Computed values

Within DD-PBE0 on HSE06 geometries, a Se–N defect pair (SeSi–NSi) in diamond cubic Si (charge 0, spin 1/2, about C3v symmetry, nucleus: Si with 1 N at 1.83 Å and 3 Si at 2.36 to 2.43 Å, 4.62 Å from the atom with the most spin, mean of 3 alike) (remark: the cell is far too small for this state; sensitive to the k-mesh; rough, as it's sensitive to the k-mesh; the isotropic part lacks core polarization) is found to have an isotropic ²⁹Si hyperfine coupling a of -4.63 MHz and an axial ²⁹Si hyperfine coupling b (A∥ = a + 2b) of -1.22 MHz. A Cl–Al defect pair (ClC–AlSi) in 4H-SiC (4H polytype, charge +1, spin 1/2, on the hexagonal site of C and the hexagonal site of Si, about Cs symmetry, nucleus: Si with 4 C at 1.88 to 1.90 Å and 1 Si at 2.62 Å, 2.62 Å from the atom with the most spin, mean of 2 alike) was studied in PBEsol on HSE06 geometries (remark: the isotropic part lacks core polarization), where its isotropic ²⁹Si hyperfine coupling a equals -27.7 MHz and its axial ²⁹Si hyperfine coupling b (A∥ = a + 2b) equals -1.08 MHz.